First-principles data

rVV10 gives PbZnS2 (Pmn21) (pressure: 2 GPa) a lowest zone-center optical phonon frequency (negative if imaginary) of 18.66 cm-1. GGA-PBEsol predicts that Mg2ZnO3 (Pmmm) has a lowest zone-center optical phonon frequency (negative if imaginary) of 122.5 cm-1, an average lattice thermal conductivity at 300 K of 15.28 W/m·K and an orientation-averaged phonon thermal conductivity at 300 K for isotopically pure material of 15.63 W/m·K. GGA-PBEsol gives TaW2Ru (F-43m) a lowest zone-center optical phonon frequency (negative if imaginary) of 134.1 cm-1 and an electron MFP at 300 K of 3.528 nm. r²SCAN gives orthorhombic LaYO3 (Pnma) (-1.2% equibiaxial strain in (001)) a lowest zone-center optical phonon frequency (negative if imaginary) of 55.32 cm-1, a one-third of the trace of the high-frequency dielectric tensor of 4.261 and a long-wavelength refractive index n∞ averaged over polarisation directions of 2.064. SevenNet-l3i5 (machine-learned potential) gives SrAg5Cd (I-4m2) a lowest zone-center optical phonon frequency (negative if imaginary) of 49.17 cm-1. MACE-MPA-0 (machine-learned potential) gives Rb2In2PbSn (P4mm) (shear strain of +3.6% between the [001] and [110] directions) a lowest zone-center optical phonon frequency (negative if imaginary) of 41.39 cm-1. HSE gives Sr3Zn3BiAs2H3 (R3) (at 5 GPa) a lowest zone-center optical phonon frequency (negative if imaginary) of 75.54 cm-1. GGA-PBEsol predicts that Ac2SeSBr2 (P-4m2) ((001) biaxial strain, ε∥ = +1.5%, ε⊥ = 0) has a lowest zone-center optical phonon frequency (negative if imaginary) of 51.76 cm-1, a one-third of the trace of the high-frequency dielectric tensor of 5.127, a long-wavelength refractive index n∞ averaged over polarisation directions of 2.264 and a linear birefringence (e-ray index minus o-ray index) of -0.121.